DFT results

Compound; Functional; Remark; Adatom binding energy relative to the free atom (negative = bound) [eV]
a single Cu adatom on Cu(100) with In in a quarter of its top layer; PBEsol; "the same calculation in r2SCAN+rVV10 missed its lab check on metal adatoms; the adatom is metastable, as it's lower once it enters or rearranges the surface; the added element's arrangement is assumed"; -3.176